Calculated properties

CaAgZnF₆ in P4₂nm, tetragonal; r²SCAN; largest spin magnetic moment in an atom-centered sphere 0.58 μB; total energy of the lowest non-AM ordering minus that of the lowest AM ordering -7.1 meV per magnetic atom
Ba₂PaZrO₆ in P4/mmm, tetragonal; r²SCAN; average volume per atom 16.5 Å³ per atom
delta′-strontium metasilicate in P2₁/c, monoclinic; GW (G0W0@r²SCAN); theoretical minimum direct energy gap 7.86 eV; quasiparticle renormalization factor Z at the VBM 0.80; QP renormalization factor Z_CBM 0.87; theoretical band gap with SOC 7.85 eV; theoretical smallest direct gap including spin–orbit coupling (SOC) 7.86 eV
C18H6F18N2 in P-1; r²SCAN+rVV10; per-atom electron population of the occupied C(2p) states 2.2; occupied C 2p band center relative to the valence band maximum -5.71 eV; per-atom electron population of the occupied H(1s) states 0.7; occupied H 1s band center relative to the valence band maximum -5.56 eV; per-atom electron population of the occupied N(2p) states 3.6; occupied N 2p band center relative to the valence band maximum -3.09 eV
C₁₆H₁₈ClNO in P1̄, triclinic; r²SCAN+rVV10; per-atom electron population of the occupied C(2p) states 2.9; occupied C 2p band center relative to the valence band maximum -4.52 eV; per-atom electron population of the occupied H(1s) states 0.7; occupied H 1s band center relative to the valence band maximum -5.04 eV; per-atom electron population of the occupied O(2p) states 4.7; occupied O 2p band center relative to the valence band maximum -3.25 eV
C₂₁H₁₂F₃NO₃ in P1̄, triclinic; r²SCAN+rVV10; H–O nearest-neighbor distance 1.03 Å; C–H nearest-neighbor distance 1.08 Å; C–O nearest-neighbor distance 1.21 Å; C–N nearest-neighbor distance 1.31 Å; C–F nearest-neighbor distance 1.34 Å; shortest C–C distance 1.35 Å
C10H10Cl4I2N2O2U in C2/m; r²SCAN+rVV10 shifted to the HSE06 gap; 589 nm refractive index along an indicatrix axis inclined at 43° to a 1.68; b-axis refractive index at 589 nm 1.86; 589 nm refractive index for polarization 30° off the c-axis 2.05
CaCuO2 in P4/mmm; r²SCAN shifted to the HSE06 gap; theoretical excess of the optical onset over the energy gap 0.84 eV; photon energy hν at the 10 per micron onset of direct absorption 3.24 eV; direct absorption coefficient at 589 nm 0.00 per μm; maximum theoretical PV efficiency for a 0.5-micrometer-thick absorber (direct absorption only) 1.9 %
IrH2Cl6 in C2/c; r²SCAN+rVV10; hole effective mass mh* at 2° from [001] 2.1 m₀; mh* (2° from a*) 22 m₀; m*h,b 24 m₀
Na3CaEu2BiSb2 in Amm2; r²SCAN+rVV10; principal EFG component Vzz at the Ca site 1.96 ×10²¹ V/m²; EFG asymmetry parameter η at the Ca site 0.19; magnitude of the Ca quadrupole coupling constant 1.94 MHz; max. NQR freq. (Ca) 0.413 MHz; principal EFG component Vzz at the Eu site 10.6 ×10²¹ V/m²; EFG asymmetry parameter η at the Eu site 0.07
Mn₃Au₇ in C2/m, monoclinic; r²SCAN; Mn 3d PDOS at EF (states/eV/Mn atom) 0.32; Au 5d PDOS at EF (states/eV/Au atom) 0.089
Tl3InNp2S6 in C2/m; r²SCAN+rVV10; D(EF) with spin-orbit interaction 0.20 per eV per atom
AcCdSi in Imma, orthorhombic; r²SCAN; volume-normalized absorption cross section of a small nanosphere in water (400–700 nm) 15 μm²/μm³; volume-normalized absorption cross section of a small nanosphere in water (700–1350 nm) 6.2 μm²/μm³
BaZr2Se4 in Cmcm; r²SCAN+rVV10; per-atom electron population of the occupied Ba(5p) states 6.0; occupied Ba 5p band center relative to the Fermi level -14.05 eV; per-atom electron population of the occupied Zr(4d) states 2.9; per-atom electron population of the occupied Se(4p) states 4.8; occupied Se 4p band center relative to the Fermi level -4.14 eV
BaAg5Se4 in Immm; r²SCAN+rVV10; Ag–Se nearest-neighbor distance 2.67 Å; Ba–Se nearest-neighbor distance 3.17 Å
WAl₅ in R3̄c, rhombohedral; r²SCAN; formation energy -0.17 eV per atom